Simulation summary

Q: What does r2SCAN give for B$_2$CaO$_6$Zr (R$\bar{3}$)?
A: The shear modulus G is 59 GPa and the elastic modulus is 152 GPa.

Task: estimate the r2SCAN+rVV10 result for CGaHf$_2$ (P6$_3$/mmc).
Answer: formation energy per atom -0.87 eV per atom